- dissociation of adsorbed Ni(CO)3 into adsorbed Ni(CO)2 and CO on the Al-terminated NiAl(100) surface: harmonic transition-state theory on r²SCAN+rVV10//rev-vdW-DF2 (remark: the same calculation in rev-vdW-DF2 missed its lab check on barriers) log10 of the forward rate constant in s⁻¹ (200 °C) 12.7, log10 of the forward rate constant in s⁻¹ (300 °C) 12.6, log10 of the forward rate constant in s⁻¹ (400 °C) 12.6, log10 of the backward rate constant in s⁻¹ (300 °C, per site at unit coverages) -1.0
- amorphous In-Zn oxide (In:Zn = 1:2), O atom (bonded to 1 In and 3 Zn at 2.00 to 2.17 Å), defect-free, quenched sample 4: HSE06 on r²SCAN geometries (remark: such values missed their lab check; a learned potential made the glass; the sign means little, as η is near 1) quadrupole coupling C_Q of ¹⁷O 2.23 MHz
- clean Cu(111) surface, C atom (bonded to 4 C) of intact adsorbed dicobalt hexacarbonyl tert-butylacetylene, at a coverage of 0.67/nm²: RPBE ΔSCF on r²SCAN+rVV10 geometries (remark: its lab check passed, but had no case like this; partly dissociated, with a bond stretched by over 18%) core-level C 1s binding energy (from the Fermi level, calibrated to one measured line) 284.68 eV
- cubic SiC (carborundum) (F-43m), substitutional Mg on the Si site at the Si core of a Lomer dislocation, Burgers vector 1/2⟨110⟩, line along ⟨110⟩, glide plane (001), core structure: 5/7 ring, one defect per 12.3 Å of line: r²SCAN (remark: this method missed its lab check in Si; the crystal between the cell's cores is strongly sheared) binding energy to the dislocation (positive if they attract, Fermi level 0.34 eV above the valence band) 1.97 eV, binding energy to the dislocation (positive if they attract, Fermi level 1.66 eV above the valence band) 1.67 eV
- α-cristobalite SiO2(101) with a single-silanol density of 4.9 nm⁻², band of the O-H stretch of weakly hydrogen-bonded OH bonded to Si (the highest in wavenumber of 3 such; 2 modes per cell) at the reacting site after the step Zr-O-H* + HfCl4 → Zr-O-HfCl3* + HCl (earlier: ZrCl4 binds at O-H and loses Cl as HCl, then H2O replaces the grafted group's Cl with OH, releasing HCl (three times)), cell covering 1.6 square nanometres: r²SCAN+rVV10 (remark: such values missed their lab check in r2SCAN+rVV10; the product may have lower forms) harmonic wavenumber (intensity-weighted mean) 3763 cm-1, harmonic wavenumber with D in place of H 2741 cm-1
- initially adsorbate-free β-Si3N4(0001) surface in a rearranged configuration, at an adsorbed HF loading of 1.3/nm², reaction HF(g) → HF(surface, split or whole), simulation cell with a 1.50 nm² cross-section parallel to the surface: rev-vdW-DF2//r²SCAN+rVV10 (remark: not checked against measurements; its edge-sharing tetrahedra may be unusually reactive) mean reaction energy (from zero up to this coverage) -3.99 eV, mean reaction energy (from 0.7 per nm² up to this coverage) -4.01 eV
- w-Al0.67Sc0.33N(0001) capacitor (Mo(110) electrodes, shorted, V = 0), 8 cation planes thick, ordered alloy with zigzag chains of the rarer cation, bcc Mo strained to fit the film, abrupt single-domain model, with 1 N removed and 1 O added for each outermost cation at its top interface: TASK on r²SCAN+rVV10 geometries (remark: not checked against measurements; such voltages were far off in lab checks, mostly with the wrong sign) built-in voltage (top electron barrier minus bottom, at zero displacement field) -0.26 V
- interstitial O near the interfaces of HfO2 on an interfacial SiO2 layer on Si(001), 1.6 Å into the amorphous HfO2 from interface 2, the first interface of SiO2 with HfO2, bonded to 4 Hf at charge -2: HISS (remark: one site in one model; shallow levels aren't counted) stable charge across the gap of Si -2 e